r²SCAN+rVV10 predicts that S_O (site 2 of 3) in Fe2K6O5 (space group Cm, #8) (1-in-10 replacement) has a net spin moment of the cell of 0.000 μB and a largest spin moment on one atom of 3.309 μB. HSE06 gives rock-salt SnSe (space group Fm-3m) a calculated gap between filled and empty levels of 0.000 eV.